| compound | functional | remark | adsorption energy relative to the free atom (negative = bound) [eV] |
|---|---|---|---|
| W monomer on Cu(100) with a quarter of the first-layer atoms replaced by In | PBEsol | the same calculation in r2SCAN+rVV10 missed its lab check on metal adatoms; the adatom is metastable, as it's lower once it enters or rearranges the surface; functionals disagree on its spin; the added element's arrangement is assumed | -4.082 |